First-principles data

HSE06 hybrid DFT predicts that the H-Be pair (Hᵢ–Be_{Al}) in 2H-AlN (charge -1, spin 1/2, about Cs symmetry, nucleus: Al with 4 N at 1.87 to 1.91 Å, 3.86 Å from the atom with the most spin, mean of 2 alike) (remark: this charge is never the stable one; the isotropic part lacks core polarization) has a principal ²⁷Al hyperfine value (smallest in size) of 41.0 MHz, a principal ²⁷Al hyperfine value (middle in size) of 41.1 MHz and a principal ²⁷Al hyperfine value (largest in size) of 52.0 MHz.